{"compound": "Mn3Co4Ge", "space_group": "Im-3m", "method": "r2SCAN", "maximum atomic magnetic moment μ_max [μ_B]": 3.10, "volume magnetization μ_0M [T]": 1.65, "absolute spin polarisation at the Fermi level [%]": 93, "E(lowest non-FM order) − E(FM) [meV per magnetic atom]": 80}
{"compound": "KBa", "space_group": "R-3m", "method": "r2SCAN", "maximum atomic magnetic moment μ_max [μ_B]": 0.06, "volume magnetization μ_0M [T]": 0.00, "absolute spin polarisation at the Fermi level [%]": 0.00, "E(lowest non-FM order) − E(FM) [meV per magnetic atom]": -13}
{"compound": "TlKCO3", "space_group": "C2/c", "method": "r2SCAN+rVV10", "density [g/cm³]": 5.32, "energy relative to the most stable decomposition products [meV per atom]": 8, "crystal binding energy relative to isolated atoms [eV atom⁻¹]": 4.83}
{"compound": "(111) IrGe32Si31 surface", "space_group": "P-43m", "method": "r2SCAN", "E_surf [J/m2]": 1.34}
{"compound": "(100) orthorhombic FeBiO3 surface", "method": "HSE06, as a correction to r2SCAN+U+rVV10", "remark": "about 0.4 eV less on a face of like energy", "ionisation potential at the HSE06 level [eV]": 6.39, "depth of the HSE06 conduction band edge below the vacuum level at the most stable surface [eV]": 3.45}
{"compound": "Mg2Na3F7", "space_group": "I4/mmm", "method": "r2SCAN+rVV10", "elastic shear modulus [GPa]": 41, "modulus of elasticity [GPa]": 102}
{"compound": "MgAuZn2", "space_group": "Cmcm", "method": "r2SCAN", "density [g/cm³]": 8.41, "energy relative to the most stable decomposition products [meV per atom]": 41, "crystal binding energy relative to isolated atoms [eV atom⁻¹]": 2.29, "density of states at the Fermi energy [per eV per atom]": 0.30}
{"compound": "TcAl7Y24O48", "space_group": "P1", "method": "HSE06", "calculated band gap [eV]": 2.25}
{"compound": "AgHgBr3", "space_group": "P21/m", "system": "(11-1) surface", "method": "r2SCAN+D4", "remark": "may be polar", "E_surf [J/m2]": 0.25}
{"compound": "SnCd2SiAs4", "space_group": "I-4", "system": "As-site Ge", "method": "r2SCAN+rVV10, against HSE06's band edges", "deepest defect energy level (above the VBM or below the CBM, whichever is closer) [eV]": 0.42, "acceptor energy level E_A measured from the top of the valence band [eV]": 0.42, "classical carrier capture barrier ΔE_b [eV]": 0.21, "acceptor-related photoluminescence band maximum ħω_max [eV]": 0.35}
{"compound": "(11-3) Pt3TmSi2 surface", "space_group": "C2/m", "method": "the study of a molecule's splitting in DFT (r2SCAN, on a path from the gas that only a learned potential relaxed)", "remark": "on (11−3)", "E_a(H2S(g) dissociative adsorption, r2SCAN) [eV]": 0.00}
{"compound": "Nb31TaMg16O96", "space_group": "P1", "method": "r2SCAN", "net spin moment [μB/atom]": 0.00}
{"compound": "(11-23) MgBaO2 surface", "space_group": "R-3m", "method": "r2SCAN", "E_surf [J/m2]": 0.04}
{"compound": "Ag3YCl6", "space_group": "R-3", "method": "HSE06", "calculated smallest direct gap [eV]": 4.52}
{"compound": "SnLuSbO6", "space_group": "P312", "method": "an optimally tuned hybrid (PBE-based)", "SR exact-exchange weight from optimal tuning [%]": 26.3, "spread of the WF selected for tuning [Å²]": 0.91}
{"compound": "(310) NbTa2B2 surface", "space_group": "P4/mbm", "method": "r2SCAN", "E_surf [J/m2]": 3.55}